First-principles data

Task: estimate the optB88-vdW//r2SCAN+rVV10 result for the reaction MoO2(acac)2 → C10H13MoO6* + H* (by C-H scission; MoO2(acac)2 = bis(acetylacetonato)dioxomolybdenum) at a full inhibitor layer of aniline (bound by aniline → C6H6N* + ½ H2; 2.0 per nm²), less one molecule per cell, on pristine W(110) (1.48 nm² cell) (remark: not checked against measurements).
Answer: ΔE$_{TS}$ (vs. separated reactants) -4.98 eV, activation barrier from the adsorbed state 0.30 eV, shift of the transition-state energy by the inhibitor, inhibited less uninhibited surface, each at its best site 0.20 eV and reaction energy from the separated reactants to the adsorbed products -5.95 eV

Q: What does optB88-vdW//r2SCAN+rVV10 give for the reaction Ru(cymene)(chd) → Ru(cymene)* + chd* (Ru(cymene)(chd) = (1,3-cyclohexadiene)(p-cymene)ruthenium) at a full inhibitor layer of acetic acid (bound by AcOH → C2H3O2* + ½ H2; 7.6 per nm²) on pristine Ru(0001) (1.57 nm² cell) (remark: not checked against measurements; a surface atom is drawn up, over an unknown barrier; from a constrained structure, not a true saddle; the inhibitors move aside, over an unknown barrier)?
A: The ΔE$_{TS}$ (vs. separated reactants) is 6.10 eV, the activation barrier from the adsorbed state is 6.85 eV and the shift of the transition-state energy by the inhibitor, inhibited less uninhibited surface, each at its best site is 8.16 eV.

Q: What does r2SCAN on r2SCAN+rVV10 geometries give for the reaction Si-CH3 + H2 → Si-H + CH4 of one molecule with one Si-CH3 bond in porous OSG (SiCOH) with CH3/Si = 2/3 (Si$_{27}$C$_{18}$O$_{45}$H$_{54}$ cell) (at one 1.83 Å bond picked as typical, with the attacked Si bonded to 3 O and 1 C, and the leaving C to 3 H and 1 Si at angles of 110°, 110° and 112° to the bond) (remark: barely checked against measurements; the glass is a bond-switching model; other bonds change too; probably about 0.2 eV too low, to judge by coupled cluster on molecules)?
A: The transition state energy E$_{TS}$ (referenced to the free gas and pristine glass) is 3.02 eV and the activation energy relative to the molecule's lowest-energy state next to the bond is 3.04 eV.

Task: estimate the r2SCAN+rVV10 result for the reaction O-H* + Ru(EtCp)2 → O-Ru(EtCp)* + EtCpH (Ru(EtCp)2 = bis(ethylcyclopentadienyl)ruthenium) at a full inhibitor layer of bis(dimethylamino)dimethylsilane (bound by SiMe2(NMe2)2 + H* → SiC4H12N* + C2H7N; 2.1 per nm²), less one molecule per cell, on a-SiO$_2$ (4.1 OH/nm²) (1.45 nm² cell) (remark: not checked against measurements; one patch of a glass that a learned potential made; the reference layer relaxed to a lower form; the slab has a lower form).
Answer: ΔE$_{TS}$ (vs. separated reactants) 1.21 eV, activation barrier from the adsorbed state 2.19 eV, reaction energy from the separated reactants to the adsorbed products 0.56 eV and E(separated products) − E(separated reactants) 2.16 eV

Task: estimate the r2SCAN+rVV10 result for the reaction PH3(g) → PH2* + H* (dissociative adsorption) at the two atoms of one dimer (bare Si and bare Si) on clean Si(001)-(2×1) with one top-layer As neighbour that is not bonded to the reaction site, at the nearest like site (2.36 nm² cell) (remark: this method missed its lab check on barriers).
Answer: relative energy of the transition state (zero = separated reactants) -0.56 eV and reverse reaction barrier 1.88 eV

Q: What does optB88-vdW//r2SCAN+rVV10 give for the reaction Ru(dmbd)(CO)3 → Ru(dmbd)(CO)2* + CO* (Ru(dmbd)(CO)3 = tricarbonyl(2,3-dimethylbutadiene)ruthenium) at a full inhibitor layer of butanal (bound by butanal → C4H7O* + ½ H2; 5.6 per nm²) on bare TiN(100) (1.78 nm² cell) (remark: not checked against measurements; a higher saddle may lie on the way; from a constrained structure, not a true saddle; the inhibitors move aside, over an unknown barrier; the true top may be higher)?
A: The ΔE$_{TS}$ (vs. separated reactants) is 2.26 eV, the activation barrier from the adsorbed state is 3.13 eV and the shift of the transition-state energy by the inhibitor, inhibited less uninhibited surface, each at its best site is 3.10 eV.

Task: estimate the HSE06-D3(BJ)//r2SCAN+rVV10 result for the reaction O-H* + MoO2Cl2 → O-MoO2Cl* + HCl at a full inhibitor layer of (dimethylamino)trimethylsilane (bound by SiMe3(NMe2) + H* → SiC3H9* + C2H7N; 2.7 per nm²), less one molecule per cell, on amorphous MoO$_3$ surface bearing 4.1 OH groups per square nanometer, a model of the native oxide on Mo metal (1.46 nm² cell) (remark: not checked against measurements; from a constrained structure, not a true saddle; one patch of a glass that a learned potential made).
Answer: ΔE$_{TS}$ (vs. separated reactants) -0.26 eV, activation barrier from the adsorbed state 0.74 eV and shift of the transition-state energy by the inhibitor, inhibited less uninhibited surface, each at its best site -0.52 eV

Q: What does r2SCAN+rVV10 give for the reaction O-H* + Ru(EtCp)2 → O-Ru(EtCp)* + EtCpH (Ru(EtCp)2 = bis(ethylcyclopentadienyl)ruthenium) at a full inhibitor layer of acetylacetone (enol) (bound by Hacac + OH* → C5H7O2* + H2O; 3.3 per nm²), less one molecule per cell, on a-HfO$_2$ (6.7 OH/nm²) (1.19 nm² cell) (remark: not checked against measurements; a higher saddle may lie on the way; from a constrained structure, not a true saddle; one patch of a glass that a learned potential made)?
A: The ΔE$_{TS}$ (vs. separated reactants) is 2.27 eV and the shift of the transition-state energy by the inhibitor, inhibited less uninhibited surface, each at its best site is 1.60 eV.

Task: estimate the r2SCAN+rVV10 result for the reaction O-H* + MoCl5 → O-MoCl4* + HCl at a full inhibitor layer of CF3C2H4SH (bound by CF3C2H4SH + OH* → C3H4SF3* + H2O; 2.7 per nm²), less one molecule per cell, on amorphous Al2O3 with 7.2 OH per nm² (1.11 nm² cell) (remark: not checked against measurements; an unconfirmed saddle; one patch of a glass that a learned potential made; the slab has a lower form).
Answer: ΔE$_{TS}$ (vs. separated reactants) -0.42 eV, activation barrier from the adsorbed state 1.53 eV and shift of the transition-state energy by the inhibitor, inhibited less uninhibited surface, each at its best site 0.90 eV

Task: estimate the rev-vdW-DF2//r2SCAN+rVV10 result for the reaction pyridine → C5H4N* + H* (by C-H scission) on wurtzite CoO(0001) with 5.7 bridging OH per nm² (a model of cobalt's native oxide) (1.40 nm² cell) (remark: r2SCAN+rVV10 missed its lab check on barriers; a lower path may exist; other bonds change too; this method nearly closes the oxide's gap).
Answer: ΔE$_{TS}$ (vs. separated reactants) -0.15 eV

Task: estimate the rev-vdW-DF2//r2SCAN+rVV10 result for the reaction [C4H9O3P]H* + Ru(EtCp)2 → [C4H9O3P]Ru(EtCp)* + EtCpH (Ru(EtCp)2 = bis(ethylcyclopentadienyl)ruthenium) at a full inhibitor layer of butylphosphonic acid (bound by BuPO3H2 + OH* → PC4H10O3* + H2O; 1.4 per nm²), less one molecule per cell, on amorphous WO3 with 4.1 OH per nm² (a model of tungsten's native oxide) (1.46 nm² cell) (remark: not checked against measurements; one patch of a glass that a learned potential made).
Answer: ΔE$_{TS}$ (vs. separated reactants) 1.11 eV, activation barrier from the adsorbed state 2.30 eV, reaction energy from the separated reactants to the adsorbed products -0.04 eV and E(separated products) − E(separated reactants) 1.96 eV

Q: What does rev-vdW-DF2 on r2SCAN+rVV10 geometries give for the reaction Si-O + NH3 → Si-NH2 + H-O of one molecule with one Si-O bond in low-k organosilicate glass (SiCOH) with a 1:3 CH3:Si ratio (Si$_{30}$C$_{10}$O$_{55}$H$_{30}$ supercell) (at one 1.61 Å bond picked as typical, with the attacked Si bonded to 4 O, and the leaving O to 2 Si at an angle of 132° to the bond) (remark: barely checked against measurements; the glass is a bond-switching model; probably about 0.2 eV too low, to judge by coupled cluster on molecules)?
A: The transition state energy E$_{TS}$ (referenced to the free gas and pristine glass) is 1.51 eV and the activation energy relative to the molecule's lowest-energy state next to the bond is 1.82 eV.

Task: estimate the ωB97M-V//r2SCAN+rVV10 result for the reaction N-H* + HfCp(NMe2)3 → N-Hf(C5H5)(NMe2)2* + HNMe2 (HfCp(NMe2)3 = (cyclopentadienyl)tris(dimethylamido)hafnium) at a full inhibitor layer of benzenethiol (bound by PhSH + NH2* → C6H5S* + NH3; 3.4 per nm²) on amorphous Si3N4 with 4.3 NH2 and 4.3 NH per nm² (1.16 nm² cell) (remark: not checked against measurements; from a constrained structure, not a true saddle; its edge-sharing tetrahedra may be unusually reactive; one patch of a glass that a learned potential made; the slab has a lower form).
Answer: ΔE$_{TS}$ (vs. separated reactants) 6.12 eV, activation barrier from the adsorbed state 7.01 eV and shift of the transition-state energy by the inhibitor, inhibited less uninhibited surface, each at its best site 6.66 eV

Task: estimate the r2SCAN on r2SCAN+rVV10 geometries result for the reaction Hf-O + HCl → Hf-Cl + H-O of one molecule with one Hf-O bond in a-HfSiO$_4$ (at one 2.16 Å bond picked as typical, with the attacked Hf bonded to 7 O, and the leaving O to 1 Si and 2 Hf at angles of 91° and 137° to the bond) (remark: barely checked against measurements; a learned potential made the glass; probably about 0.2 eV too low, to judge by coupled cluster on molecules; the search is unsure in glasses with a metal; the attacked bond doesn't fully break).
Answer: transition state energy E$_{TS}$ (referenced to the free gas and pristine glass) 0.75 eV and activation energy relative to the molecule's lowest-energy state next to the bond 0.43 eV

Q: What does r2SCAN+rVV10 give for the reaction [C4H10N]* + MoCl5 → Cl* + [C4H10N]MoCl4* at a full inhibitor layer of butylamine (bound by BuNH2 → C4H10N* + ½ H2; 5.9 per nm²), less one molecule per cell, on bare Mo(110) (1.54 nm² cell) (remark: not checked against measurements; the top may be a constrained point on the way into the layer)?
A: The ΔE$_{TS}$ (vs. separated reactants) is -1.62 eV.

Q: What does rev-vdW-DF2//r2SCAN+rVV10 give for the reaction O-H* + MoCl5 → O-MoCl4* + HCl at a full inhibitor layer of butanethiol (bound by BuSH + OH* → C4H9S* + H2O; 3.1 per nm²) on amorphous Ta2O5 with 4.7 OH per nm² (1.27 nm² cell) (remark: not checked against measurements; from a constrained structure, not a true saddle; one patch of a glass that a learned potential made; other bonds change too; the reference layer relaxed to a lower form; the slab has a lower form)?
A: The ΔE$_{TS}$ (vs. separated reactants) is 0.06 eV and the shift of the transition-state energy by the inhibitor, inhibited less uninhibited surface, each at its best site is 2.01 eV.

Q: What does PBE0-D3(BJ) on r2SCAN+rVV10 geometries give for the reaction Si-H + HCl → Si-Cl + H2 of one molecule with one Si-H bond in amorphous SiC:H dielectric whose H atomic fraction is 42% (represented by Si$_{40}$C$_{44}$H$_{60}$) (mean over 3 typical bonds) (remark: barely checked against measurements; the glass is a bond-switching model; probably about 0.2 eV too low, to judge by coupled cluster on molecules)?
A: The transition state energy E$_{TS}$ (referenced to the free gas and pristine glass) is 1.65 eV and the activation energy relative to the molecule's lowest-energy state next to the bond is 1.59 eV.

Q: What does rev-vdW-DF2//r2SCAN+rVV10 give for the reaction [C2H5O]* + RuCp2 → C5H5* + [C2H5O]Ru(C5H5) (RuCp2 = bis(cyclopentadienyl)ruthenium) at a full inhibitor layer of ethanol (bound by EtOH → C2H5O* + ½ H2; 4.7 per nm²), less one molecule per cell, on pristine Cu(111) (1.48 nm² cell) (remark: not checked against measurements; a lower path may exist; an inhibitor lifts off the surface, over an unknown barrier; from a constrained structure, not a true saddle; the true top may be higher)?
A: The ΔE$_{TS}$ (vs. separated reactants) is 2.27 eV and the activation barrier from the adsorbed state is 2.75 eV.

Q: What does PBE0-D3(BJ) on r2SCAN+rVV10 geometries give for the reaction Si-OH + NH3 → Si-NH2 + H2O of one molecule with one Si-OH bond in Si$_{36}$O$_{75}$H$_6$ model of amorphous SiO$_2$ with a 1:6 OH-to-Si ratio (at one 1.61 Å bond picked as typical, with the attacked Si bonded to 4 O, and the leaving O to 1 H and 1 Si at an angle of 119° to the bond) (remark: barely checked against measurements; the glass is a bond-switching model; probably about 0.2 eV too low, to judge by coupled cluster on molecules)?
A: The transition state energy E$_{TS}$ (referenced to the free gas and pristine glass) is 1.28 eV and the activation energy relative to the molecule's lowest-energy state next to the bond is 1.69 eV.